First-principles data

La-for-Hf substitution in a metal-insulator-metal structure (TiN(111) electrodes, orthorhombic Hf0.5Zr0.5O2, 5.6 excess O per nm²), 2.8 Å from the electrode's outermost atomic layer at interface 1, bonded to 7 O, 6.3×10¹³ cm⁻² | DFT (PBEsol) (remark: one site in one model; not checked against measurements) | E^f(E_F = E_F,electrode) with μ_La from dhcp La and μ_Hf from hcp Hf -0.78 eV
V_O in a Ti3AlC(001)-electrode stack of amorphous HfO2, 7.0 angstrom from the electrode's outer atomic plane at interface no. 1, inside non-crystalline HfO2, bonding partners 4 Hf, 7.2×10¹³ per square centimetre | HSE06 hybrid DFT (remark: one site in one model; includes a false magnetism of the electrode; not checked against measurements) | E_f at the electrode's E_F (O2 molecule reference) 6.09 eV | O scavenging energy, site to electrode interstitial (negative if favorable) 1.87 eV | oxygen scavenging energy of this site, with the O filling an existing C vacancy of the electrode (negative = favorable) 0.51 eV | reaction energy for moving this site's oxygen atom to the nearer interface (negative = exothermic) 1.37 eV
V_N in a TiN(001)-electrode stack of amorphous Al2O3, topmost electrode plane facing the oxide at interface 1, 1 Al + 5 Ti ligands, N_s = 8.6×10¹³ cm⁻² | LAK (remark: one site in one model; not checked against measurements) | E_f at the electrode's E_F (N2 molecule reference) 3.61 eV
single missing O atom in a stack of monoclinic ZrO2(010) between two TiN(001) electrodes with 5.5 further O atoms per nm², in m-ZrO2, 4.4 Å from the outermost atomic plane of the electrode at interface 1, coordinated by 4 Zr, 9.2×10¹³ cm⁻² | HSE06 hybrid DFT (remark: one site in one model; only metastable here; not checked against measurements) | E_f at the electrode's E_F (O2 molecule reference) 6.17 eV | gettering energy of this site's O into the electrode on an inner N site, the N moving towards the interface or into it (negative if exothermic) 5.25 eV | oxygen scavenging energy of this site, with the O filling an existing N vacancy of the electrode (negative = favorable) 1.72 eV | reaction energy for moving this site's oxygen atom to the nearer interface (negative = exothermic) 4.24 eV
interstitial H atom in a stack of amorphous Al2O3 between two Mo(110) electrodes, with 6.2 excess O atoms per nm², d = 1.1 Å from the electrode's outermost plane, interface 1, 8.9×10¹³ cm^-2 | r2SCAN meta-GGA (remark: one site in one model; not checked against measurements) | E_f at the electrode's E_F (H2 molecule reference) -0.55 eV
Hf site occupied by La in a stack of amorphous HfO2 between two TiN(001) contacts with an extra 5.2 O per nm², 9.5 angstrom from the electrode's outer atomic plane at interface no. 2, inside non-crystalline HfO2, bonding partners 7 O, 8.6×10¹³ per square centimetre | HSE06 hybrid DFT (remark: one site in one model; includes a wider rearrangement of the stack; a hybrid's energy for a metal is a doubtful reference; not checked against measurements) | E^f(E_F = E_F,electrode) with μ_La from dhcp La and μ_Hf from hcp Hf 0.74 eV
N_O in a stack of (010)-oriented m-HfO2 between (110)-oriented Mo electrodes, site coordinated to 2 Hf and 2 Mo, 1.4 Å from the electrode's surface plane at interface 1, 9.4×10¹³ cm⁻² | LAK (remark: one site in one model; not checked against measurements) | defect formation energy at the electrode Fermi level, referenced to N2 and O2 molecules 2.21 eV
Si on Ru's site in a stack of amorphous HfO2 between Ru(0001) electrodes, in the electrode's outer plane at interface 1, at a site bonded to 1 Hf + 9 Ru, 10.5×10¹³ per cm² | DFT (PBEsol) (remark: one site in one model; not checked against measurements) | formation energy with electrons exchanged at the electrode Fermi level and atoms exchanged with silicon and hcp ruthenium -1.57 eV
an O vacancy in a stack of amorphous SiO2 between TaN(001) electrodes with 4.0 more O per nm², 7.6 Å from the electrode's outer plane at interface 1, in the amorphous SiO2, at a site bonded to 2 Si, 8.0×10¹³ per cm² | HSE06 hybrid DFT (remark: one site in one model; not checked against measurements) | E_f at the electrode's E_F (O2 molecule reference) 5.92 eV | reaction energy for moving this site's oxygen atom to the nearer interface (negative = exothermic) 2.55 eV
La on Hf's site in a stack of amorphous HfO2 and amorphous SiO2 between TiN(001) electrodes with 1.7 more O per nm², 11.2 Å from the electrode's outer plane at interface 2 (with the amorphous SiO2) and 0.3 Å from the boundary between the oxides, in the amorphous HfO2, at a site bonded to 6 O, 8.6×10¹³ per cm² | HSE06 hybrid DFT (remark: one site in one model; includes a wider rearrangement of the stack; a hybrid's energy for a metal is a doubtful reference; not checked against measurements) | E^f(E_F = E_F,electrode) with μ_La from dhcp La and μ_Hf from hcp Hf -1.59 eV
O_N substitution in the TaN(001)/amorphous HfO2/TaN(001) sandwich containing 4.8 extra O per nm², 4.4 Å into the electrode, measured from interface 1, bonded to 6×Ta, 8.0×10¹³/cm² | LAK (remark: one site in one model; not checked against measurements) | defect formation energy at the electrode Fermi level, referenced to O2 and N2 molecules -1.41 eV
interstitial H in a stack of amorphous Ta2O5 between TiN(001) electrodes with 5.2 extra O per nm², d = 2.4 Å from the electrode's outermost plane, interface 1, 8.6×10¹³ cm^-2 | HSE06 hybrid DFT (remark: one site in one model; not checked against measurements) | E_f at the electrode's E_F (H2 molecule reference) -0.33 eV
Al site occupied by La in a stack of amorphous Al2O3 between two TaN(001) contacts with an extra 4.8 O per nm², 8.6 angstrom from the electrode's outer atomic plane at interface no. 2, inside non-crystalline Al2O3, bonding partners 4 O, 8.0×10¹³ per square centimetre | HSE06 hybrid DFT (remark: one site in one model; the defect moves or rebonds away from this site; includes a wider rearrangement of the stack; a hybrid's energy for a metal is a doubtful reference; not checked against measurements) | formation energy at the electrode's Fermi level (against double hcp La and fcc Al) 0.54 eV
N on O's site in a stack of amorphous SiO2 between W(110) electrodes with 1.8 more O per nm², 1.3 Å from the electrode's outer plane at interface 1, at a site bonded to 1 Si + 2 W, 8.8×10¹³ per cm² | HSE06 hybrid DFT (remark: one site in one model; not checked against measurements) | defect formation energy at the electrode Fermi level, referenced to N2 and O2 molecules 2.01 eV
La substituting for Si in a stack of amorphous SiO2 sandwiched between Mo(110) electrodes, with 1.8 nm⁻² of excess O, 7.2 angstrom from the electrode's outer atomic plane at interface no. 1, inside non-crystalline SiO2, bonding partners 4 O, 8.9×10¹³ per square centimetre | HSE06 hybrid DFT (remark: one site in one model; includes a wider rearrangement of the stack; a hybrid's energy for a metal is a doubtful reference; not checked against measurements) | formation energy at the electrode's Fermi level (against double hcp La and Si) -1.22 eV
an O vacancy in a stack of amorphous SiO2 between Ru(0001) electrodes with 1.1 more O per nm², 10.3 Å from the electrode's outer plane at interface 2, in the amorphous SiO2, at a site bonded to 2 Si, 10.5×10¹³ per cm² | r2SCAN meta-GGA (remark: one site in one model; not checked against measurements) | E_f at the electrode's E_F (O2 molecule reference) 5.77 eV | O scavenging energy, site to electrode interstitial (negative if favorable) 6.71 eV | reaction energy for moving this site's oxygen atom to the nearer interface (negative = exothermic) 2.75 eV
H-for-O substitutional defect in an m-HfO2(010) MIM capacitor (W(110) electrodes, excess O of 5.6 × 10¹⁴ atoms/cm²), site coordinated to 2 Hf and 2 W, 1.8 Å from the electrode's surface plane at interface 1, 9.4×10¹³ cm⁻² | HSE06 hybrid DFT (remark: one site in one model; includes a wider rearrangement of the stack; not checked against measurements) | defect formation energy at the electrode Fermi level, referenced to H2 and O2 molecules 4.08 eV
F on O's site in a stack of monoclinic HfO2(010) between Pt(111) electrodes, 9.7 Å from the electrode's outer plane at interface 1, in the monoclinic HfO2, at a site bonded to 3 Hf, 9.4×10¹³ per cm² | HSE06 hybrid DFT (remark: one site in one model; run without spin; not checked against measurements) | defect formation energy at the electrode Fermi level, referenced to F2 and O2 molecules -0.51 eV
V_O in an W(110)/a-Al2O3/W(110) stack with 6.2 extra O atoms per nm², 7.5 angstrom from the electrode's outer atomic plane at interface no. 1, inside non-crystalline Al2O3, bonding partners 3 Al, 8.8×10¹³ per square centimetre | HSE06 hybrid DFT (remark: one site in one model; includes a wider rearrangement of the stack; a lone defect's would differ; not checked against measurements) | E_f at the electrode's E_F (O2 molecule reference) 5.40 eV | O scavenging energy, site to electrode interstitial (negative if favorable) 6.16 eV | reaction energy for moving this site's oxygen atom to the nearer interface (negative = exothermic) 1.22 eV
Al on Ti's site in a stack of amorphous SiO2 between TiN(001) electrodes with 1.7 more O per nm², in the electrode's outer plane at interface 1, at a site bonded to 5 N, 8.6×10¹³ per cm² | LAK (remark: one site in one model; not checked against measurements) | E_f at the electrode Fermi level, relative to fcc Al and hcp Ti 1.80 eV
Al_Hf in a stack of (001)-oriented m-HfO2 between (001)-oriented TaC electrodes, site coordinated to 1 C and 5 O, 2.2 Å from the electrode's surface plane at interface 1, 7.5×10¹³ cm⁻² | HSE06 hybrid DFT (remark: one site in one model; a hybrid's energy for a metal is a doubtful reference; not checked against measurements) | E_f at the electrode Fermi level, relative to fcc Al and hcp Hf 1.39 eV
O_i in an Pt(111)/a-ZrO2/Pt(111) stack, d = 0.9 Å from the electrode's outermost plane, interface 2, 9.9×10¹³ cm^-2 | HSE06 hybrid DFT (remark: one site in one model; run without spin; not checked against measurements) | E_f at the electrode's E_F (O2 molecule reference) -1.17 eV
interstitial F in a stack of orthorhombic Hf0.5Zr0.5O2 between W(001) electrodes with 6.0 more O per nm², d = 2.5 Å from the electrode's outermost plane, interface 1, 7.5×10¹³ cm^-2 | r2SCAN meta-GGA (remark: one site in one model; the defect moves or rebonds away from this site; includes a wider rearrangement of the stack; not checked against measurements) | E_f at the electrode's E_F (F2 molecule reference) -5.26 eV